First-principles data

Within RPBE, Ni2Si (space group Pnma) is found to have a relaxed volume difference with respect to the rev-vdW-DF2 value of 3.5 %.
Within RPBE, θ-CuAl2 (space group I4/mcm) is found to have a relaxed volume difference with respect to the rev-vdW-DF2 value of 3.0 %.
alpha-Ti (space group P63/mmc) was studied in optB88-vdW, where its relaxed volume difference with respect to the rev-vdW-DF2 value equals 0.5 %.
hexagonal close-packed Zn was studied in optB88-vdW, where its relaxed volume difference with respect to the rev-vdW-DF2 value equals 5.1 %.
hcp Co (space group P63/mmc) was studied in optB88-vdW, where its relaxed volume difference with respect to the rev-vdW-DF2 value equals 1.4 %.
C54 TiSi2 (space group Fddd) was studied in r²SCAN+rVV10, where its relaxed volume difference with respect to the rev-vdW-DF2 value equals -1.7 %.
Ru was studied in RPBE, where its relaxed volume difference with respect to the rev-vdW-DF2 value equals 2.6 %.
Within r²SCAN+rVV10, α-Zr (space group P63/mmc) is found to have a relaxed volume difference with respect to the rev-vdW-DF2 value of 1.5 %.